{"compound": "MgCd2InPd6Si2", "space_group": "R3m", "method": "AM05", "remark": "doubtful: it includes the strain energy of another functional's geometry", "enthalpy of mixing ΔH_mix from the R3m end members MgCdPd3Si and CdInPd3Si [meV per atom]": -0.090}